Calculated properties

r2SCAN run on Zr at the Rh(111)/TaN(0001) coincidence interface with Ta-terminated WC-type TaN, solute coverage 1 atom per 1.00 nm², 16:13 coincidence cell, 13.9° rotation, TaN strained 1.5% and 1.5% (remark: not checked against measurements; an idealized interface, with no sites tried inside the TaN; the host has moments that may be an artifact; the conductor would break within itself first) finished: free-surface segregation energy of a substitutional solute in bulk rhodium, segregated to the TaN fracture surface (negative if bound) = 1.99 eV